Computed values

We ran GGA-PBE on NaLiSc2F8 in P2/m and found that its average bond length from Na to its 8 closest atoms is 2.454 Å and its average bond length from Li to its 8 closest atoms is 2.378 Å.